DFT results

r²SCAN gives the (11-20) surface of MgZnIn (P-6m2) (9.3 Å film) a calculated energy band gap of 0.00 eV.
GGA-PBEsol predicts that In2Ag4YCe (P4/mmm, No. 123) has a mass density of 8.852 g/cm^3, a mean nearest-neighbor separation of 2.990 angstrom, an average distance between Ce and its 8 nearest neighbours of 3.033 angstrom and an average distance between Y and its 8 nearest neighbours of 2.976 angstrom.
PET-OMAD-S (machine-learned potential) predicts that Pb incorporated on the As sublattice (Pb_As) (8-fold site) in ordered TaAs1.5P0.5 (C2/m, No. 12) (1/18 substitution) has a substitution energy E_sub of 2.21 eV.
r²SCAN gives Fe3Te4 (R-3) an average DOS within approximately ±0.4 eV of the Fermi level of 0.572 states/eV per atom, a DOS spin polarization near EF of 7.61 % and a max. atomic spin moment ms of 2.709 μ_B.
GGA-PBEsol predicts that a neutral Pd-on-Pt antisite (Pd_Pt) (site 1 of 2) in In4Pd5Pt4 (P-1, No. 2) (vs. pure elements, 26 atoms/cell) has an E_f of -0.20 eV.
GGA-PBEsol gives the SnCa4P (101) surface (P4/mmm, No. 123) (film 16.4 angstroms in thickness) a surface energy σ of 0.53 J m⁻².
HSE predicts that Mn incorporated on the Nb sublattice (Mn_Nb) (12-fold site) in Nb3B2 (P4/mbm, No. 127) (8.33% Mn doping) has an average DOS within approximately ±0.4 eV of the Fermi level of 0.259 states/eV per atom.
vdW-DF2 gives a neutral P vacancy (next to 1 B) in Ga3Al2B3P8 (P222) (32-atom cell, from the pure elements) (remark: doubtful: it includes the strain energy of another functional's geometry) an E_f of 2.06 eV.
r²SCAN gives In incorporated on the Hg sublattice (In_Hg) in HgCu2SiSSe3 (Cm, No. 8) (20% In doping) an a-axis length of 8.124 angstrom, a b-axis lattice constant of 8.102 angstrom, a length of lattice vector c of 6.641 angstrom, an avg. dopant–NN distance (4 neighbors) of 2.698 angstrom and a change in average atomic volume of 0.663 %.
r2SCAN+D3(BJ) gives Se substituting for S (2-fold site) in SbAsS3 (Pnma) (1 in 24) an a-axis length of 11.34 angstrom, a b-axis lattice constant of 3.738 angstrom, a length of lattice vector c of 11.33 angstrom, an avg. dopant–NN distance (2 neighbors) of 2.636 angstrom and a change in average atomic volume of 1.940 %.
SOGGA predicts that Ni4YAs2 (P42/mnm, No. 136) has an average DOS within approximately ±0.4 eV of the Fermi level of 0.774 states/eV per atom.
HSE predicts that the OsRb2Cl4Br2 (100) surface (I4/mmm, No. 139) (film 10.7 angstroms in thickness) (remark: doubtful: this k-mesh is coarse for a metal) has an electron affinity (EA) of 5.12 eV.
HSE predicts that Al incorporated on the Ga sublattice (Al_Ga) (site 1 of 3) in Ga5InP6 (Pmm2, No. 25) (3.33% Al doping) has a calculated widest band gap in the vicinity of the Fermi level of 2.163 eV and a calculated HOMO-LUMO energy gap ΔEHL of 2.163 eV.
DD-RSH-CAM predicts that a neutral Hg vacancy (V_Hg) in Hg2PdRb2Cl8 (C2/m, No. 12) (calculated in a cell of 26 atoms) has a calculated widest band gap in the vicinity of the Fermi level of 4.460 eV and a calculated HOMO-LUMO energy gap ΔEHL of 4.460 eV.
r²SCAN predicts that the neutral H interstitial (H_i) in Al3In2PdY3 (P31m, No. 157) (vs. pure elements, 27 atoms/cell) has an E_f of 0.04 eV.
r2SCAN+rVV10 gives FeMn3B4 (Pm, No. 6) a ΔHf of -0.47 eV per atom.